| compound | space group | system | functional | remark | result | experiment |
|---|---|---|---|---|---|---|
| Cs<sub>2</sub>ZnS<sub>2</sub> | #72 | +4.5% biaxial strain in the (001) plane | DFT (LDA) | - | a 7.308 angstrom; cell length b 14.12 angstrom; c-axis lattice parameter 6.115 angstrom; density 4.160 g/cc; mean nearest-neighbour distance 2.750 angstrom; min. Cs–1NN distance 3.351 angstrom | - |
| ordered ZnS<sub>0.5</sub>Se<sub>0.5</sub> | #156 | +1% uniaxial strain along [0001] | DFT (PBEsol) | - | a 3.876 angstrom; c-axis lattice parameter 19.28 angstrom; density 4.802 g/cc; mean nearest-neighbour distance 2.369 angstrom; min. S–1NN distance 2.326 angstrom; maximum distance from S to its first-shell neighbors 2.359 angstrom | - |
| ordered Sc<sub>0.8</sub>In<sub>0.2</sub>N | #166 | - | DFT (r2SCAN) | - | a 3.219 angstrom; c-axis lattice parameter 39.15 angstrom; density 5.170 g/cc; mean nearest-neighbour distance 2.261 angstrom | - |
| InBN2 | R3m | - | DFT (PBEsol) | - | a 3.044 angstrom; c-axis lattice parameter 15.50 angstrom; density 6.154 g/cc; mean nearest-neighbour distance 1.699 angstrom | - |
| rutile TiO<sub>2</sub> | #136 | -2% biaxial strain in the (001) plane | DFT (PBEsol) | - | a 4.506 angstrom; c-axis lattice parameter 2.989 angstrom; density 4.370 g/cc; mean nearest-neighbour distance 1.937 angstrom; min. O–1NN distance 1.937 angstrom; maximum distance from O to its first-shell neighbors 1.948 angstrom | unstrained TiO2 (rutile type, P42/mnm): a = 4.6, c = 2.94 Å; unstrained TiO2 (rutile, P42/mnm): density = 4.25 g/cm³ (synthetic) |
| In<sub>2</sub>SiGeO<sub>7</sub> | #8 | - | DFT (PBEsol) | - | a 6.600 angstrom; cell length b 8.770 angstrom; c-axis lattice parameter 4.848 angstrom; density 5.352 g/cc; mean nearest-neighbour distance 1.764 angstrom; conventional-cell β 102.0 ° | - |
| ordered Sn<sub>0.2</sub>Ge<sub>0.8</sub>Te | #8 | - | DFT (PBEsol) | - | a 7.439 angstrom; cell length b 4.210 angstrom; c-axis lattice parameter 17.44 angstrom; density 6.421 g/cc; mean nearest-neighbour distance 2.857 angstrom; conventional-cell β 97.37 ° | - |
| FePd | #221 | - | DFT (PBE) | not the ground state | a 3.049 angstrom; density 9.507 g/cc; mean nearest-neighbour distance 2.640 angstrom | - |
| InGaAsSb | #25 | - | DFT (PBE) | - | a 4.378 angstrom; cell length b 4.403 angstrom; c-axis lattice parameter 12.39 angstrom; density 5.300 g/cc; mean nearest-neighbour distance 2.658 angstrom | - |
| Sr<sub>2</sub>BiTaO<sub>6</sub> | #38 | at 4.5 GPa | DFT (PBEsol) | - | a 8.049 angstrom; c-axis lattice parameter 6.062 angstrom; density 7.223 g/cc; mean nearest-neighbour distance 2.077 angstrom; min. Bi–1NN distance 2.196 angstrom; relative volume change -8.199 % | - |
| ordered Hf<sub>0.75</sub>Ti<sub>0.25</sub>O<sub>2</sub> | #71 | +3% uniaxial strain along [100] | DFT (PBEsol) | - | a 6.465 angstrom; cell length b 6.653 angstrom; c-axis lattice parameter 6.674 angstrom; density 8.230 g/cc; mean nearest-neighbour distance 2.017 angstrom; min. Ti–1NN distance 1.994 angstrom | - |
| Hf<sub>2</sub>ZrCN<sub>2</sub> | #164 | +2% uniaxial strain along [0001] | DFT (PBEsol) | - | a 3.203 angstrom; c-axis lattice parameter 8.041 angstrom; density 11.34 g/cc; mean nearest-neighbour distance 2.281 angstrom; min. N–1NN distance 2.281 angstrom; maximum distance from N to its first-shell neighbors 2.295 angstrom | - |
| Pb<sub>2</sub>ScTaS<sub>6</sub> | #12 | +1% uniaxial strain along [100] | DFT (PBE) | - | a 11.91 angstrom; cell length b 6.908 angstrom; c-axis lattice parameter 6.996 angstrom; density 5.954 g/cc; mean nearest-neighbour distance 2.559 angstrom; min. S–1NN distance 2.431 angstrom | - |
| Ga3AlP3As | Cm | +3% uniaxial strain along [010] | DFT (PBEsol) | - | a 12.86 angstrom; cell length b 4.007 angstrom; c-axis lattice parameter 6.671 angstrom; density 3.972 g/cc; mean nearest-neighbour distance 2.369 angstrom; min. Ga–1NN distance 2.349 angstrom | - |
| PtPdNi2Si4 | Pm | - | DFT (PBE) | - | a 5.387 angstrom; cell length b 3.457 angstrom; c-axis lattice parameter 5.910 angstrom; density 8.014 g/cc; mean nearest-neighbour distance 2.350 angstrom; conventional-cell β 90.41 ° | - |
| KLaRu<sub>2</sub>O<sub>6</sub> | #38 | +1.5% biaxial strain in the (001) plane | DFT (PBEsol) | - | a 7.465 angstrom; cell length b 3.265 angstrom; c-axis lattice parameter 9.989 angstrom; density 6.496 g/cc; mean nearest-neighbour distance 2.087 angstrom; min. O–1NN distance 1.864 angstrom | - |